Simulation summary

Q: What does r²SCAN give for interstitial H (charge 0; as H on metal; nearest metals Zn at 1.7 Å, Zn at 2.0 Å, Zn at 2.0 Å, Zn at 2.7 Å and Zn at 3.1 Å) in a-In-Zn-O (cation ratio In:Zn = 1:3) (remark: not checked against measurements; a learned potential made the glass; the structure isn't a minimum in HSE06; this form is never the stable one in HSE06)?
A: The In, Ga and H hyperfine-induced ESR width (SD of the full spectrum about its centre) is 12.8 mT, the standard deviation of the complete electron paramagnetic resonance line shape from hyperfine coupling to all indium, gallium and hydrogen nuclei but the single largest contributor is 1.2 mT and the participation ratio (PR) of the spin density as a fraction of a roughly 150-atom cell is 0.055.

Task: estimate the r2SCAN ΔSCF on r2SCAN+rVV10 geometries result for a surface O atom (bonded to Hf, and to Hf of the adsorbate; accepting an H bond from O; level with the adsorbate-free surface's top heavy atom) beside the adsorbed product of the step O-Hf(NMe2)3* + O3 → O-Hf(NMe2)2(NMeCH2-OOOH)* (earlier: Hf(NMe2)4 binds at O-H and loses NMe2 as HNMe2) on monoclinic HfO2(-111) hydroxylated to 2.3 bridged and 2.3 terminal OH groups/nm² (coverage 0.76 per nm²) (remark: its lab check passed, but had no case like this; the product may have lower forms).
Answer: O 1s core ionization energy (relative to the vacuum level of the surface with no adsorbate, calibrated using one experimental peak) 534.75 eV, O 1s chemical shift referenced to the substrate's own O 1s line -0.45 eV, initial-state term of ΔE_B(O 1s) relative to the substrate line -0.47 eV and O 1s XPS shift due to final-state effects, measured from the substrate's own peak 0.02 eV

Q: What does one-shot HSE06 on r2SCAN+rVV10 orbitals and geometries give for a substrate-free alpha-Al2O3 film (R-3c corundum) with (11-20) orientation and 6 layers of cations (indexed on a 4.8 × 4.8 × 13.0 Å cell, with 1 H2O taken up on each face per 36 Å² cell) (remark: not checked against measurements; sensitive to the arrangement of H; the k-mesh can miss a band edge)?
A: The bulk-referenced electron affinity (average of the two surfaces) is -0.31 eV.

Q: What does PBE0-D3(BJ) give for the gas-phase reaction GeH2 → Ge + H2 (remark: not checked against measurements)?
A: The ΔH_rxn at 298 K is 126.4 kJ mol⁻¹ and the entropy of reaction at 298 K and 1 bar is 78 J/(mol K).

Q: What does binary-encounter-Bethe (BEB) theory on Hartree-Fock orbitals with an ωB97M-V threshold give for gaseous InMe2(SH) (name: dimethyl(sulfanyl)indium) (remark: not checked against measurements)?
A: The total ionization cross section at an incident electron energy of 10 eV is 0.166 Å², the total ionization cross section at an incident electron energy of 12 eV is 1.11 Å², the total ionization cross section at an incident electron energy of 15 eV is 2.63 Å², the total ionization cross section at an incident electron energy of 20 eV is 5.98 Å², the total ionization cross section at an incident electron energy of 30 eV is 10.2 Å² and the total ionization cross section at an incident electron energy of 50 eV is 13.5 Å².

Q: What does r²SCAN give for a Ga atom (neighbours O at 1.83, 1.83 and 1.88 Å; nearest metal Ga at 3.14 Å; 1.73 Å from the defect) with the most spin in its sphere at an O vacancy (charge +1; the missing O was bonded to 2 Ga and 2 Zn; nearest metals Ga at 1.7 Å, Zn at 2.1 Å, Zn at 2.3 Å, Ga at 2.6 Å and Zn at 3.5 Å) in reduced-density amorphous InGaZnO4 (ρ = 5.24 g cm⁻³) (remark: a learned potential made the glass; the structure isn't a minimum in HSE06; this form is never the stable one in HSE06)?
A: The local s spin magnetization inside the PAW sphere is 0.096 electrons, the atomic p spin population (PAW sphere) is 0.102 electrons and the d-orbital spin population in the atom's PAW sphere is 0.008 electrons.

Q: What does transition-state theory on HSE06-D3(BJ)//r2SCAN+rVV10 give for the etch step (*O)2SiF2 + PF3(g) → (*O)SiF3 + *OPF2 (PF3 breaking the Si-O back bond) on α-quartz SiO2(0001) with a silanol number of 9.7 OH/nm² (all geminal) (1.44 nm² cell) (remark: r2SCAN+rVV10 missed its lab check on barriers)?
A: The log10 reaction rate (s⁻¹ per free site, from gas, 1 Torr, 25 °C) is -52.5, the log10 reaction rate (s⁻¹ per free site, from gas, 1 Torr, 250 °C) is -29.8, the log10 reaction rate (s⁻¹ per free site, from gas, 1 Torr, 600 °C) is -17.5, the log base 10 of the per-second reaction rate constant of the adsorbed species at 25 °C is -44.9 and the log base 10 of the per-second reaction rate constant of the adsorbed species at 250 °C is -21.1.

Q: What does RPBE on rescaled PBEsol geometries give for a suspended 0.85 nm diameter [0001]-oriented nanowire of cobalt in P6_3/mmc (22 atoms per repeat) (remark: this method missed its lab check on elements' work functions)?
A: The workfunction ϕ is 4.19 eV.

Task: estimate the HSE06-D3(BJ)//r2SCAN+rVV10 with a ωB97M-V cluster correction result for the reaction SiH3* + H* → SiH2* + H2(g) (elimination from an adsorbed fragment; the group's H leaves with the other site's H) at neighbouring atoms of two dimers in one row (Ge-SiH3 and Ge-H) on otherwise H-covered Ge(001)-2×1 (2.56 nm² cell) (remark: not checked against measurements; may be too high, as the path was followed without spin; the path's product lies well above the lowest).
Answer: reverse reaction barrier relative to the adsorbed product state 0.38 eV

Q: What does LAK give for CsCl-type HgCa in Pm-3m (r2SCAN structure)?
A: The areal ballistic conductance for transport normal to the (001) plane is 0.608 ×10¹⁵ S/m², the areal ballistic conductance for transport normal to the (110) plane is 0.727 ×10¹⁵ S/m² and the areal ballistic conductance for transport normal to the (111) plane is 0.793 ×10¹⁵ S/m².

Q: What does scalar-relativistic PBE0 give for the carbon–tantalum neutral-atom pair in isolation (lowest electronic state found, classical scattering by the repulsive part of the potential, by centre-of-mass energy) (remark: not checked against measurements)?
A: The diffusion cross-section Q⁽¹⁾ at E = 100 eV is 2.56 Å², the diffusion cross-section Q⁽¹⁾ at E = 300 eV is 1.56 Å², the diffusion cross-section Q⁽¹⁾ at E = 1000 eV is 0.781 Å² and the diffusion cross-section Q⁽¹⁾ at E = 3000 eV is 0.366 Å².

Task: estimate the GGA-PBEsol result for interstitial Si in zinc-blende BP in F-43m (charge +2) (remark: from a small supercell, whose images affect the defect strongly).
Answer: shortest Si–B distance around Si (×4) 2.01 Å and shortest Si–P distance around Si (×6) 2.40 Å

Task: estimate the rev-vdW-DF2 result for CH3CHOH adsorbed on (0001)-oriented Ru precovered with ethylbenzene at 1.3 × 10¹⁴ molecules/cm² (1.59 nm² cell, PhEt: ethylbenzene).
Answer: q_ads (Bader) -0.29 e, work function change upon adsorption, ΔΦ -0.13 eV and harmonic ν_max of the adsorbate 3382 1/cm

Q: What does r2SCAN+rVV10//rev-vdW-DF2 give for the surface dissociation step CH3C(O)CHC(CH2)O* + * → CH3C(O)CHCCH2* + O* on Al/Sc-terminated Al3Sc(111) (remark: not checked against measurements)?
A: The Δ_rE for separately adsorbed species is -1.49 eV.

Q: What does rev-vdW-DF2 give for Sb in place of one Ir atom 0.3 Å below the Al/Ir-terminated IrAl(110) surface (Sb relaxes off the site) (remark: this method missed its lab check on pure metals)?
A: The substitution energy of Sb for Ir (Sb referenced to gas-phase SbH3 minus 3/2 H2, Ir to solid Ir) is -0.72 eV and the segregation energy ΔE_seg referenced to a like site 4.4 Å beneath the surface (negative values favour this site) is -3.95 eV.

Task: estimate the ωB97M-V//ωB97X-D3(BJ) result for gaseous Ni(SiH3)(acac) (acac: acetylacetonate) (remark: the singlet is spin-contaminated, so the true gap may be twice this).
Answer: E_S − E_T 34.9 kJ mol⁻¹

Task: estimate the a mean-field microkinetic model on RPBE//rev-vdW-DF2 (worse than guessing on published processes) result for CoSi grown by thermal ALD on Co/Si-terminated CoSi(100) with sequential pulses of Co(Me-AMD)2 and then SiH3CH3 (doses: 10 Pa for 2 s then 100 Pa for 10 s, with 5 s purges, Me-amd: N,N'-dimethylacetamidinate) (remark: this model missed its lab check; growth from the precursor alone may be false; the precursor already loosens a ligand as it lands; the model has no sink for the precursor's carbon, so any that stays limits growth; unlimited, CVD-like growth from an endless supply of gas, off the film's composition, with solid C favoured).
Answer: net growth per cycle (GPC) of Co at 100 °C 3.0 atoms/nm², net growth per cycle (GPC) of Si at 100 °C 6.0 atoms/nm², net growth per cycle (GPC) of Co at 300 °C 67 atoms/nm², net growth per cycle (GPC) of Si at 300 °C 130 atoms/nm², net growth per cycle (GPC) of Co at 400 °C 180 atoms/nm² and net growth per cycle (GPC) of Si at 400 °C 360 atoms/nm²

Q: What does optB88-vdW//r2SCAN+rVV10 give for the reaction O-H* + MoO2Br2 → O-MoO2Br* + HBr on Cu2O(100) with bridging OH at an areal density of 5.6/nm², standing in for copper's native oxide (1.43 nm² cell) (remark: not checked against measurements)?
A: The energy of the adsorbed products relative to the separated reactants is -0.95 eV, the reaction energy from the separated reactants to the separated products is -0.48 eV and the product desorption energy is 0.46 eV.

Task: estimate the ωB97M-V//ωB97X-D3(BJ) result for [In(O2CH)]⁻ → O2CH + In⁻ (gas phase) (remark: not checked against measurements; an atom's spin-orbit lowering may be too small).
Answer: dissociation energy (T = 0 K) 4.55 eV

Q: What does ωB97X-D3(BJ) give for the transition structure for gas-phase silyl-group transfer between Co(CH2CHCH2)(CO)3 and SiH4 to form Co(SiH3)(CO)3 and CH3CHCH2 (singlet path)?
A: The magnitude of the imaginary vibrational frequency is 752 1/cm, the r(Co–H) for the extra bond linking the two reactants is 1.46 Å, the Mayer bond order of the additional Co–H bond between the two reactants is 0.58 and the Hirshfeld charge of the first reactant fragment is 0.02 e.

Q: What does ωB97M-V//ωB97X-D3(BJ) give for the gas-phase dissociation Ni(MeCp)H⁻ → Ni(MeCp) + H⁻ (remark: not checked against measurements; the double hybrid and the other functionals disagree)?
A: The dissociation energy (T = 0 K) is 3.27 eV.

Q: What does ωB97M-V//PBE0-D3(BJ) give for the gas-phase reaction Co(CO)3(NO) → Co(CO)2(NO) + CO (remark: this method missed its lab check; the functionals disagree widely; spin-contaminated)?
A: The bond dissociation enthalpy (BDE) at 298 K is 116.7 kJ mol⁻¹, the reaction Gibbs free energy at 298 K and 1 bar is 67 kJ mol⁻¹, the reaction Gibbs free energy at 500 K and 1 bar is 32 kJ mol⁻¹ and the reaction Gibbs free energy at 700 K and 1 bar is -2 kJ mol⁻¹.

Task: estimate the LAK ΔSCF on r2SCAN geometries result for an O atom (neighbours Zn at 2.02 Å (which has 4 O), Zn at 2.06 Å (4 O), Zn at 2.08 Å (4 O), In at 2.13 Å (5 O); 2.32 Å from the defect) at an O vacancy (charge +2; the missing O was bonded to 3 In and 2 Zn; nearest metals Zn at 2.2 Å, In at 2.4 Å, In at 2.4 Å, Zn at 2.4 Å and In at 2.6 Å) in a-In-Zn-O (cation ratio In:Zn = 1:2) (remark: not checked against measurements; a learned potential made the glass; without the cell's charged background, about 0.2 eV higher per unit of positive charge).
Answer: ΔBE(O 1s) relative to the O mean in the defect-free film 0.53 eV

Task: estimate the ωB97M-V/SMD//B3LYP-D4 with 12 explicit outer waters and a learned potential's vibrations result for the aqueous conversion of [In(C4H3O4)(OH)(H2O)4]⁺ (octahedral, singlet, ligand bound by 1 carboxyl O, protonated at carboxyl O) to [In(C4H3O4)(OH)(H2O)5]⁺ (pentagonal bipyramidal, singlet, ligand bound by 1 carboxyl O, protonated at carboxyl O) (balanced by liquid water; ligand, in any protonation state: maleate) (remark: not checked against measurements; unsure by about 10 kJ/mol).
Answer: standard Gibbs free energy change at 25 °C 26.0 kJ mol⁻¹

Task: estimate the B3LYP-D4/C-PCM result for the third transition state in the aqueous cleavage of the Ga-O bond of [Ga(OH)3-OSi(OH)3]⁻ (a cluster model of a silicate of Ga) by H2O2 (keeping its O-O bond) (3 further explicit waters, etchant at 1 mol/L, a path on which the metal first binds the new group; at this point: Ga-O breaks).
Answer: Ga-O bond distance (bond to the leaving group) 2.685 Å and magnitude of the imaginary vibrational frequency 32 1/cm

Q: What does PBEsol on HSE06 geometries give for a substitutional Ni impurity at the Zn site (Ni(Zn)) in B4 zinc oxide (charge +1, spin 3/2, about C3v symmetry, nucleus: Zn with 4 O at 1.96 to 2.03 Å, 3.22 Å from the atom with the most spin, mean of 3 alike) (remark: the isotropic part lacks core polarization)?
A: The ⁶⁷Zn Fermi contact parameter a is -0.67 MHz and the ⁶⁷Zn anisotropic hyperfine constant b (A∥ = a + 2b) is 0.38 MHz.

Task: estimate the HSE06 result for Re on Si's site in 4H-SiC in P63mc (on the quasi-cubic site of Si, net spin 1 μB at charge +2 and 2 μB at charge +1).
Answer: trap level E_t − E_v (2+/+) 0.21 eV and trap depth E_c − E_t (2+/+) 2.93 eV

Task: estimate the rev-vdW-DF2//r2SCAN+rVV10 result for the etch step *NbBr3 + *Br → NbBr4(g) (the Nb is an adatom, and takes Br from the terrace) on Nb(110) with its terrace covered by 0.8 Br per nm² (1.23 nm² cell) (remark: not checked against measurements).
Answer: E_rxn to the adsorbed product state 0.28 eV and reaction energy to the most stable adsorbed product state found 0.22 eV

Q: What does HSE06 at r2SCAN's lattice give for a substitutional N impurity at the As site (N(As)) in zinc-blende gallium arsenide in F-43m (charge 0, Td symmetry, local vibrational mode: the only one, 3-fold degenerate)?
A: The harmonic frequency calculated in the 64-atom host supercell with one k-point is 460 1/cm.

Q: What does HSE06 ΔSCF on r2SCAN geometries give for an In atom (with a share of the trapped electrons; neighbours O at 2.08, 2.10, 2.19, 2.27 and 2.38 Å; nearest metal In at 3.05 Å; 5.49 Å from the defect) at interstitial H (charge -1; as a hydroxyl; nearest metals In at 2.6 Å, Ga at 2.6 Å, In at 2.8 Å, In at 2.8 Å and In at 3.1 Å) in amorphous In-Ga oxide (In:Ga = 3:1) (remark: not checked against measurements; a learned potential made the glass; it may ionize in a larger cell; metals trap two of the electrons, and in HSE06 such forms are almost never as stable as charge +1; includes a lasting rearrangement of the glass; without the cell's charged background, about 0.2 eV higher per unit of positive charge)?
A: The ΔBE(In 3d) relative to the In mean in the defect-free film is -0.91 eV.

Task: estimate the rev-vdW-DF2 result for Bi_ad on free-standing ML 2H-WSe2 (remark: not checked against measurements).
Answer: binding energy of the free neutral atom to the sheet (positive if bound) 0.34 eV

Task: estimate the PBE0-D3(BJ)//ωB97X-D3(BJ) result for the gas-phase dissociative electron attachment e⁻ + SiH3Ph → SiH3 + Ph⁻ (remark: not checked against measurements).
Answer: thermochemical threshold at 0 K 3.07 eV